Task: estimate the r2SCAN meta-GGA result for NbMnGe (niobium manganese germanide) (P6̄2m, no. 189).
Answer: transport spin polarisation Pt 0.0 %, minimum plasma frequency over all directions 2.15 eV, maximum plasma frequency over all directions 2.37 eV, ρλ figure of merit 24.1 10⁻¹⁶ Ω m², ρλ figure of merit along the optimum axis 23.9 10⁻¹⁶ Ω m² and product of bulk resistivity and mean free path along the least favourable axis 24.4 10⁻¹⁶ Ω m²

Q: What does r²SCAN+rVV10 give for MgInBr₃ (magnesium indium bromide) (R3m, no. 160)?
A: The computed Eg is 3.4 eV.

Q: What does r²SCAN, for the best-conducting or the mean polarisation give for MgAuGa (P-62m)?
A: The energy of the first plasmon for the polarisation of highest conductivity or averaged over polarisations is 11.12 eV.

Task: estimate the r2SCAN meta-GGA result for TlBiS₂ (thallium bismuth sulfide) (Fd3̄m, no. 227).
Answer: computed minimum vertical gap between the valence and conduction bands 0.38 eV
In experiments on TlBiS2 (R-3m), the band gap is 0.4 eV.

Task: estimate the r2SCAN meta-GGA result for RaBaS₂ (radium barium sulfide) (R3̄m, no. 166).
Answer: hole effective mass in the heaviest direction 1.04 m_0, energy separation between the highest and second-highest valence bands at the VBM k-point 0.00 eV, minimum vertical separation between the two lowest conduction bands near the CBM 2.78 eV and minimum VB1–VB2 splitting over states near the VBM 0.00 eV

Q: What does r²SCAN, of the electrons alone, at long wavelengths give for NaAuSe (sodium gold selenide) (Cmme, no. 67)?
A: The optical anisotropy Δn is 0.729 and the refraction index is 2.312.

Task: estimate the r²SCAN+rVV10 result for Pb₂CN₂S (R3̄m, no. 166).
Answer: cell volume per atom 20 Å³ per atom

Q: What does DFT (PBEsol) give for Pt2CuAg (R-3m)?
A: The electron-phonon resistivity at 300 K is 4 uOhm cm.

Task: estimate the r²SCAN+rVV10 result for InGaS2 (I4/mcm).
Answer: total magnetic moment per atom 0.0 μ_B/atom

Task: estimate the optB86b-vdW result for NO₂Cl (nitryl chloride) (P2₁, no. 4).
Answer: energy above the lowest-energy combination of other phases 28 meV atom⁻¹

Task: estimate the r²SCAN+rVV10 result for cubic perovskite PaKO₃.
Answer: wavenumber of the softest optical phonon 110 cm-1, maximum zone-center phonon frequency with LO-TO splitting 737 cm-1 and frequency ω for in-phase motion of potassium and its periodic copies 116 cm-1

Q: What does r²SCAN+rVV10 give for WSI4 (I4)?
A: The computed Eg is 0.7 eV.

Q: What does r²SCAN, from the optical spectrum give for ThHfN2 (R-3m)?
A: The free-carrier plasma energy is 4.82 eV.

Task: estimate the strained cells' levels (r²SCAN, without spin-orbit coupling) result for LiCuIn₂S₄ (lithium copper indium sulfide) (I4̄, no. 82).
Answer: hole deformation potential 0.7 eV

Task: estimate the the Bethe-Salpeter equation (on r²SCAN's bands) result for Ca₇F₁₂ (calcium fluoride) (P1̄, no. 2).
Answer: BSE binding energy of the lowest singlet exciton 0.506 eV, splitting between the lowest singlet and the lowest bright exciton 0.000 meV, offset above S1 of the lowest singlet exciton that is not optically dark 0.000 meV, first bright exciton's total oscillator strength 1.85 per nm³, f_osc (first bright exciton, optimal polarization) 5.6 per nm³ and exciton singlet–triplet splitting 818.8 meV

Task: estimate the HSE06 hybrid DFT result for MgTeO₄ (P2₁/c, no. 14).
Answer: computed Eg 3.3 eV